Task: estimate the r2SCAN result for rhombohedral ordered Ga1.5Al0.5O3 (No. 148) (temp. 300 K).
Answer: cubic anharmonic force as a percentage of the harmonic force at classical thermal displacements 12, percentage contribution of four-phonon processes to the scattering of heat-carrying phonons 4 and percentage contribution of tunneling to thermal conductivity 6

Task: estimate the r2SCAN result for tetragonal Ni2La3B2N3 (No. 139).
Answer: plasma frequency 4.2 eV, root mean square electron velocity on the Fermi surface 0.53 ×10⁶ m/s, total DOS at the Fermi level (both spins) 0.35 per eV per atom, EPC constant λ 0.47, transport e-ph coupling strength (λtr) 0.50 and phonon energy at 50% of the integrated transport EPC strength λtr 24 meV

Task: estimate the r2SCAN+SOC result for hole-type charge carriers in monoclinic Sn2ZnF6 (No. 14).
Answer: (S²σ/τ)_max at room temperature 17 ×10¹⁰ W/(m K² s), (S²σ/τ)_max at T = 600 K 24 ×10¹⁰ W/(m K² s) and (S²σ/τ)_max at T = 900 K 25 ×10¹⁰ W/(m K² s)

Task: estimate the r2SCAN+rVV10 and r2SCAN result for monoclinic AgBO2 (No. 15).
Answer: Fröhlich polaron constant α of conduction electrons 2.23, electron polaron stabilization energy 112 meV, effective mass of the electron polaron 1.1 m0, hole Fröhlich coupling constant 3.59, binding energy E_pol of a hole polaron 185 meV and polaron-renormalized hole effective mass 4.6 m0